Calculations on Tb2NCl2 [P-3m1] with r2SCAN+D4 (remark: without scattering by electrons; metallic, and in good metals electrons carry most of the heat; the lattice part leaves out scattering by electrons, so may be too high) yield a mean lattice thermal conductivity with one isotope of each element at 300 K by the Boltzmann equation in r2SCAN of 12.44 W/(m K).

Calculations on orthorhombic Cu$_2$AgAsS$_4$ [Pmn2$_1$, No. 31] (temperature: 300) with r²SCAN yield a mean lattice thermal conductivity with one isotope of each element at 300 K by the Boltzmann equation in r2SCAN of 1.38 W/(m K), a share of the heat-carrying phonons' scattering that is by four-phonon collisions at 300 K by the Boltzmann equation in r2SCAN of 19.0 % and a free path beyond which half of the heat is carried at 300 K by the Boltzmann equation in r2SCAN of 64.4 nm.

Calculations on rhombohedral Al$_2$Mg$_3$Se$_6$ [R$\bar{3}$m, No. 166] (temperature: 300) with r2SCAN+rVV10 yield a mean lattice thermal conductivity with one isotope of each element at 300 K by the Boltzmann equation in r2SCAN of 5.14 W/(m K), a share of the heat-carrying phonons' scattering that is by four-phonon collisions at 300 K by the Boltzmann equation in r2SCAN of 7.6 % and a free path beyond which half of the heat is carried at 300 K by the Boltzmann equation in r2SCAN of 27.2 nm.

Calculations on orthorhombic Hf$_7$B$_6$CN$_2$ [Cmmm, No. 65] with r²SCAN (remark: without scattering by electrons; metallic, and in good metals electrons carry most of the heat; the lattice part leaves out scattering by electrons, so may be too high) yield a mean lattice thermal conductivity with one isotope of each element at 300 K by the Boltzmann equation in r2SCAN of 26.15 W/(m K).

With r²SCAN, we obtain for Gd4Mo4O11 [Pbam] (remark: without scattering by spins) a mean lattice thermal conductivity with one isotope of each element at 300 K by the Boltzmann equation in r2SCAN of 6.70 W/(m K).